Calculated properties

Crystal & Symmetry & Case & Theory & Remark & Result \\
\hline
a-In-Ga-O (cation ratio In:Ga = 3:1) & - & In atom (bonded to 6 O; 2.20 Å from the defect) at an O vacancy (charge +2; the missing O was bonded to 3 In and 1 Ga; nearest metals In at 2.1 Å, In at 2.2 Å, In at 2.6 Å, Ga at 2.6 Å and In at 3.6 Å) & DFT (r2SCAN) & such values missed their lab check, which had only other elements; a learned potential made the glass & quadrupole coupling C_Q of ¹¹⁵In 152 MHz; field-gradient asymmetry η 0.44 \\
interfacial As dangling bond backed by three Ga, with F added, in HfO₂/GaAs(110) & - & d = 1.1 Å from interface 2 into GaAs, lower GaAs(110)/HfO₂ interface & HISS & one site in one model; one charge is only metastable; a lower structure may be missing; the passivant also bonds to other atoms; the passivant doesn't stay bonded at the defect; the defect moves or rebonds away from this site; a nearby site is lower; a lower state of another sort isn't counted; its depth differs with its charge; the same calculation in HSE06 missed its lab check & transition level above valence band of GaAs (0/-1) -1.51 eV \\
clean, OH-free siloxane surface of α-quartz SiO₂(0001) & - & reaction ZrCp(NMe2)3 → Zr(C5H5)(NMe2)2* + NMe2* (dissociative adsorption), A_cell = 1.44 nm² & r2SCAN+rVV10 & another bond may react more easily; may be largely strain & change in the cell's outward dipole (with the products adsorbed, from the surface before the step) 0.65 e Å \\
gas-phase oxidative addition Pt(acac)2 + CH3OH → PtH(CH3O)(acac)2 & - & acac: acetylacetonate & ωB97X-D3(BJ) & - & O-H distance (broken bond, in the product) 2.54 Å; O-H Mayer bond order (broken bond, in the product) 0.00; Pt-O distance (new bond in the product) 1.95 Å; Pt-O Mayer bond order (new bond in the product) 0.81; Pt-H distance (new bond in the product) 1.53 Å; Pt-H Mayer bond order (new bond in the product) 0.93 \\
a-Ga-Zn-O (cation ratio Ga:Zn = 5:1) & - & O atom (bonded to 3 Ga; 3.53 Å from the defect) at an O vacancy (charge 0; the missing O was bonded to 2 Ga and 1 Zn; nearest metals Zn at 1.6 Å, Ga at 1.7 Å, Ga at 1.7 Å, Ga at 3.2 Å and Ga at 3.7 Å) & HSE06 on r2SCAN geometries & such values missed their lab check; a learned potential made the glass & quadrupole coupling C_Q of ¹⁷O 5.17 MHz \\
Mg1 O1 & - & manganese substituting for magnesium, charge: +2 e, spin state: S = 3/2, approximate point group: m-3m (Oh) & r2SCAN on HSE06 geometries & - & net spin on all the Mg atoms 0.02 electrons; net spin on all the Mn atoms 2.86 electrons; net spin on all the O atoms 0.11 electrons \\
C1 N4 Si2 & Aea2 & aluminum substituting for carbon, growth conditions Δμ_Al = -3.26 eV and Δμ_C = 0 eV, measured from the elemental solids or gases & r2SCAN with HSE06 band edges & the host itself is unstable; the chemical potentials are unsure; not converged with the cell's size; not checked against measurements & formation energy with Fermi level at valence band top (charge -2) 12.58 eV \\
a-In-Zn-O (cation ratio In:Zn = 1:5) & - & O atom (bonded to 2 In and 2 Zn; 3.73 Å from the defect) at interstitial H (charge -1; as a hydroxyl; nearest metals Zn at 2.4 Å, Zn at 2.4 Å, Zn at 2.5 Å, Zn at 2.6 Å and Zn at 2.6 Å) & DFT (r2SCAN) & not checked against measurements; a learned potential made the glass; it may ionize in a larger cell; metals trap two of the electrons, and in HSE06 such forms are almost never as stable as charge +1; includes a lasting rearrangement of the glass; without the cell's charged background, about 0.2 eV higher per unit of positive charge; with the core hole its sign may differ & initial-state O 1s binding-energy shift (relative to its element's mean in the defect-free film) 0.16 eV; initial-state O 1s binding-energy shift (relative to the same atom without the defect) 0.15 eV \\
zincblende Zn₀.₆₇Mg₀.₃₃O with 12.5% Sc and 6.25% charge-compensating vacancies on the cation sublattice & - & fully relaxed, single Zn₂₃Mg₁₆Sc₆O₄₈ SQS & r2SCAN+rVV10 & - & volume per cation site 23.74 Å³ \\
perovskite BaTiO3 with 1 Zn for Ti and 2 Ta for Ti in 8 formula units & - & lowest arrangement found, stress-free, space group Cm, pseudocubic axes a ≤ b ≤ c & DFT-PBEsol & not checked against measurements; includes local shifts around the defects & mean polar displacement of Ti along a 0.061 Å; mean polar displacement of Ti along b 0.102 Å; mean polar displacement of Ti along c 0.102 Å \\
gaseous SnCl2(NHMe2) & - & name: dichloro(dimethylamine)tin & binary-encounter-Bethe (BEB) theory on G0W0 levels//ωB97X-D3(BJ) & this method missed its lab check & peak total electron-impact ionization cross section 20.1 Å² \\
rearranged form of amorphous InGaZnO4 with OH, then modified (OH replaced by Br: 0.9 per nm²) & - & recoil ejection of Br from the surface, kick along the outward normal to the Br atom, which has 1 Br-In bond to the surface and is outermost, 1.16 nm² cell at 0 K & r2SCAN molecular dynamics & not checked against measurements; a learned potential made the glass & outward kinetic energy left to the Br once it has escaped (estimated after a recoil of 5.724 eV) 1.51 eV \\
alpha-Al₂O₃ & - & pair made of yttrium substituting for aluminum and zirconium substituting for aluminum, charge 0, spin 1/2, about C3 symmetry, nucleus: Zr with 6 O at 2.05 to 2.16 Å, part of the defect and with the most spin & hybrid DFT (HSE06) & - & net spin on the atom (in its Voronoi cell) 0.604 electrons; net s spin on the atom (in its PAW sphere) 0.056 electrons; net p spin on the atom (in its PAW sphere) -0.003 electrons; net d spin on the atom (in its PAW sphere) 0.465 electrons; net f spin on the atom (in its PAW sphere) 0.001 electrons \\
otherwise H-saturated Si(110) surface & - & gain peak (mostly the Si-H stretch of SiH3 bonded to Si; the higher in wavenumber of 2 such) in the infrared difference spectrum (after less before, reacting groups only, field normal to the surface, 20 cm-1 line width) of the step SiH3CH3(g) → SiH3* + CH3* (at two bonded surface atoms (bare Si and bare Si)), 1.3 nm² per periodic cell & r2SCAN+rVV10 & the product may have lower forms & harmonic wavenumber 2240 cm-1 \\
fluorinated monoclinic HfO₂(001) with 7.6 × 10¹⁴ bridging F atoms/cm² & - & C atom (bonded to 2 O) of intact adsorbed CO2, adsorption density 0.95 nm⁻² & HSE06 ΔSCF on r2SCAN+rVV10 geometries & not checked against measurements; one of several forms of this termination; the surface is metastable, as it has a lower form; less sure, as electrons probably drifted into a level that the hole pulls down & core-level C 1s binding-energy shift (relative to C bonded to 2 O in gaseous CO2) -0.29 eV \\
amorphous multicomponent oxide with In, Ga and Zn cations in a mole ratio of 3:1:1 & - & O atom (bonded to 2 In and 2 Zn; 3.33 Å from the defect) at interstitial H (charge -1; as H on metal; nearest metals Zn at 1.6 Å, In at 1.9 Å, In at 2.3 Å, Zn at 3.0 Å and Zn at 3.5 Å) & DFT (r2SCAN) & such values missed their lab check; a learned potential made the glass; usually not the lowest form at this charge; the sign means little, as η is near 1 & quadrupole coupling C_Q of ¹⁷O 1.89 MHz; field-gradient asymmetry η 0.96 \\
substitutional N on an O site near the amorphous HfO₂/amorphous In₃GaZn₂O₈ interface & - & site with 2 Hf, 1 In and 1 Zn neighbors in amorphous HfO₂, 0.5 Å away from interface 1 & DFT (r2SCAN) & one site in one model; a metastable level in HSE06; includes a wider rearrangement of the stack; not converged with the cell's size; the same calculation in HSE06 missed its lab check & transition level above valence band of amorphous In3GaZn2O8 (+4/+3) 0.96 eV; transition level above valence band of amorphous In3GaZn2O8 (+4/+2) 0.40 eV; transition level above valence band of amorphous In3GaZn2O8 (+2/+1) 0.55 eV \\
clean Si₀.₅Ge₀.₅(100)-p(2×2) with buckled dimers & - & surface Si atom (bonded to Si and 2 Ge, and to O of the adsorbate; 4.2 Å below the adsorbate-free surface's top heavy atom) beside reacted RuO4 (split into ORu (on Ge and Si), 2 × O (on Ge and Si) and O (on Si)), adsorption density 0.82 nm⁻² & r2SCAN on r2SCAN+rVV10 geometries & one random arrangement of the alloy; other products may be lower & Bader charge of Si (ground state) 1.05 e; Bader charge of Si (with the core hole, counting its charge) 0.19 e \\
magnesium substituting for Sc at the Σ11 (113)[11̄0] symmetric tilt grain boundary in L1₂ Al₃Sc & - & boundary loaded with 0.9 solute atoms per nm² & DFT-PBEsol & not checked against measurements & segregation energy from the same sort of site in bulk Al3Sc (negative if bound) (most stable site) -0.66 eV \\
beta-Ga2O3 & C2/m & In on Ga's site next to a vacancy of Ga, charge -2, spin 1/2, on the Ga site with 4 O at a mean 1.84 Å and the Ga site with 6 O at a mean 2.00 Å, about Cs symmetry, nucleus: In with 6 O at 2.08 to 2.23 Å, part of the defect, 6.8 Å from the atom with the most spin & hybrid DFT (HSE06) & the isotropic part lacks core polarization & principal ¹¹⁵In hyperfine value (smallest in size) -0.25 MHz; principal ¹¹⁵In hyperfine value (middle in size) -0.37 MHz; principal ¹¹⁵In hyperfine value (largest in size) -0.37 MHz \\
aqueous-phase Si–O bond cleavage by H2O in a Si(CH₃)(OH)₂-OSiH₃ cluster model of low-k organosilicate glass & - & in water alone, 1 additional explicit solvent water, direct route with no adduct & ωB97M-V/SMD//B3LYP-D4 & this method missed its lab check; the change with temperature is unreliable & Gibbs energy barrier at 80 °C (largest rise from the reactants or any minimum reached first) 137.8 kJ/mol; log10 of the Eyring rate per bond in s⁻¹ (80 °C, in pure water) -7.5; Gibbs energy barrier at 160 °C (largest rise from the reactants or any minimum reached first) 151.2 kJ/mol; log10 of the Eyring rate per bond in s⁻¹ (160 °C, in pure water) -5.3 \\
clean Mo(100) + 5.1 Cl/nm² & - & recoil ejection of MoCl from the surface, outward-normal kick to the whole MoCl group incl. shared ligands, 9 Mo-Mo and 1 Cl-Mo bonds to the surface, Mo 2.12 Å below the highest atom, 0.79 nm² cell, 0 K, single trajectory at 8.187 eV recoil & r2SCAN molecular dynamics & - & force pulling the MoCl back (at 176.04 fs) 0.83 eV/Å; force pulling the MoCl back (at 229.62 fs) 0.40 eV/Å \\
Si-H bond of Si(SiH₃)F₂-H, a cluster model of Si, cleaved in water by OH⁻ with N(CH₃)₄⁺ & - & reactants plus 3 explicit H2O, preformed etchant complex conc. 1 M, associative mechanism & ωB97M-V/SMD//B3LYP-D4 & this method missed its lab check; another path, with a much lower barrier, may be taken instead & Gibbs energy barrier at 25 °C (largest rise from the reactants or any minimum reached first) 66.0 kJ/mol; log10 of the Eyring rate per bond in s⁻¹ (25 °C, 1 mol/L of preassociated etchant) 1.2 \\
ScAl & Pm-3m & free-standing 0.84 nm thick (100) film, 5 atomic layers, both faces Al-terminated, 300 K, current along [010], by projection on atomic spheres & DFT (r2SCAN) & - & share of the ballistic conductance (layer 1 from the top, Al) 7.3 %; share of the ballistic conductance (layer 2 from the top, Sc) 40.1 %; share of the ballistic conductance (layer 3 from the top, Al) 5.2 % \\